First-principles data

r2SCAN+rVV10 gives Y2Si2O7 (C2/c) a calculated energy gap of 4.91 eV.
HSE06 predicts that monoclinic OsRhS2SbTe (P2_1, no. 4) has a calculated energy gap of 1.21 eV.